Simulation summary

| formula | symmetry | case | theory | remark | result |
|---|---|---|---|---|---|
| Mg-doped tetragonal (P42/nmc) ZrO2 with Mg on 3.12% of cation sites and compensating vacancies on 1.56% of O sites | - | coherent with the (001) plane of the polar phase at -3% biaxial strain, in its own most stable orientation, one SQS supercell (Zr31MgO63) | r²SCAN | not checked against measurements | mean optical permittivity 5.00 |
| a-Si2N2O with NH2, OH and NH surface densities of 1.7, 3.4 and 3.4 nm⁻² | - | reaction O-[C3H9Si]* + MoCl5 → O-MoCl4* + [C3H9Si]Cl at a full inhibitor layer of (dimethylamino)trimethylsilane (bound by SiMe3(NMe2) + H* → SiC3H9* + C2H7N; 2.5 per nm²), 1.18 nm² of surface per supercell | optB88-vdW//r²SCAN+rVV10 | not checked against measurements; its edge-sharing tetrahedra may be unusually reactive; one patch of a glass that a learned potential made; the slab has a lower form | reaction energy (from the separated reactants to the separated products) -0.16 eV |
| In–P oxidation by Cl2(aq) in InP modeled as the In(OH)2(H2O)-PH2 cluster | - | 3 additional explicit water molecules, 1 M etchant, stepwise oxidation | ωB97M-V/SMD//B3LYP-D4 | this method missed its lab check; rough, as its top isn't a saddle; the metal has fewer neighbors than in many solids, so may react far more easily than its film; the metal may hold too few waters; ωB97M-V's barriers on metals are below measured ones | Gibbs energy barrier at 25 °C (largest rise from the reactants or any minimum reached first) 7.8 kJ/mol; log10 of the Eyring rate per bond in s⁻¹ (25 °C, 1 mol/L of etchant) 11.4 |
| amorphous InGaZnO4 with a low mass density of 5.24 g cm⁻³ | - | 24 In atoms, no defects, quench #2 | r²SCAN | not checked against measurements; a learned potential made the glass | mean initial-state In 1s binding-energy shift (of the 3 bonded to 4 O, relative to the mean of all) 0.27 eV; mean initial-state In 1s binding-energy shift (of the 13 bonded to 5 O, relative to the mean of all) 0.00 eV; mean initial-state In 1s binding-energy shift (of the 7 bonded to 6 O, relative to the mean of all) -0.08 eV |
| amorphous indium-gallium oxide (1:2 In:Ga) | - | O atom (bonded to 1 In and 2 Ga at 1.81 to 2.21 Å), no defects, quench #2 | r²SCAN | such values missed their lab check; a learned potential made the glass; the sign means little, as η is near 1 | quadrupole coupling C_Q of ¹⁷O -4.64 MHz; field-gradient asymmetry η 0.91 |
| a-InGaZnO (In:Ga:Zn = 3:1:2) | - | O atom (of those within 4 Å) whose 1s level changes most at interstitial H (charge -1) | LAK ΔSCF on r²SCAN geometries | not checked against measurements; a learned potential made the glass; some sites aren't minima in HSE06; some sites include a lasting rearrangement of the glass; most sites probably have a lower form | scatter (1σ) of the core-level O 1s binding-energy shift (over 22 sites) 0.32 eV |
| ruthenium | No. 194 | under uniaxial tension along [2-1-10], all other stress components relaxed | RPBE | not checked against measurements | engineering tensile strain at the peak stress 12.5 % |
| antifluorite Rh2As | - | (111) surface orientation, [10-1] transport direction, no grain boundaries, purely diffuse surface scattering | r²SCAN + a Boltzmann size-effect model | not checked against measurements; its bulk resistivity comes from a calculation that missed its lab check | thin-film resistivity at 295 K (5 nm thick) 13.2 μΩ cm; thin-film resistivity at 295 K (10 nm thick) 9.16 μΩ cm; thin-film resistivity at 295 K (20 nm thick) 6.85 μΩ cm |
| intergranular diffusion of Ag along the Σ9 (221)[1-10] symmetric tilt boundary in fcc Cu | - | - | RPBE | the same calculation in r2SCAN missed its lab check | activation energy including any defect formation (along [11-4]) 0.98 eV |
| free-standing (100) slab of monoclinic (P21/c) ZrO2 with 4 cation layers | - | without adsorbed species | r²SCAN+rVV10 | not checked against measurements | mean bond length in cation layer 1 (counted from the surface, mean of both faces) 2.085 Å; mean bond length in cation layer 2 (counted from the surface, mean of both faces) 2.140 Å |
| the gas-phase dissociative electron attachment e⁻ + HNEtMe → CH3NHCHCH3⁻ + H | - | parent molecule: ethylmethylamine | B2GP-PLYP-D3(BJ)//ωB97X-D3(BJ) | not checked against measurements | thermochemical threshold energy at 0 K 4.25 eV |
| reaction RhCp(CO)2* + H* → Rh(CO)2* + CpH* on Rh(211) | - | - | rev-vdW-DF2 | this method missed its lab check; a bond is so stretched that an adsorbate may be little more than its pieces; the saddle is only one stage's, and another may be higher; DFT didn't follow the whole path | activation barrier from the separately adsorbed reactants 0.86 eV |